Calculated properties

[DFT-r2SCAN] NbC (niobium carbide) (P6_3/mmc, no. 194), (10-10) slab, t_film = 16.2 Å: vacuum work function = 3.5 eV; vs measured: NbC (Fm-3m): work function = 3.8 eV
[r²SCAN+D3(BJ)] ordered Cs2Na0.5Li0.5GaCl6 (R3m, no. 160) (remark: doubtful: it includes the strain energy of another functional's geometry): E_f = -2.0 eV per atom
[DFT-PBE] half-Heusler LuPtBi (F-43m, no. 216), (1 1 0) slab, t_film = 11.8 Å: near-Fermi-level density of states (DOS, window half-width ≈ 0.2 eV) = 0.192 states/eV per atom
[r²SCANh] ordered BiSbS0.5Te2.5 (P-1, no. 2), neutral sulfur-on-antimony antisite defect, calculated in a cell of 30 atoms (remark: doubtful: the step to a band edge, which was taken from another method's bands, may not hold here): calculated largest spacing between adjacent energy levels near the Fermi level = 0.219 eV, calculated HOMO-LUMO gap = 0.141 eV